Calculated properties

Task: estimate the MACE-MPA-0 (machine-learned potential) result for the tantalum manganese boride TaMn2B6 (P6/mmm, hexagonal).
Answer: ΔE_f -0.5 eV atom⁻¹